We ran rev-vdW-DF2 on COOH adsorbed on the Ir(111) surface with 1.9 preadsorbed acetylacetonate ligands per nm² (1.61 nm² cell, acac: acetylacetonate) and found that its minimum adsorbate–surface O–Ir distance is 2.23 Å, its minimum adsorbate–surface C–Ir distance is 1.99 Å, its longest oxygen-carbon bond length in the adsorbate is 1.32 Å and its O–H bond distance in the adsorbate is 1.00 Å.